When NbNiSi4Zr2 (space group Pm, #6) is calculated with DFT (PBE), the average distance from Zr to its 8 nearest neighbors is 2.830 Å.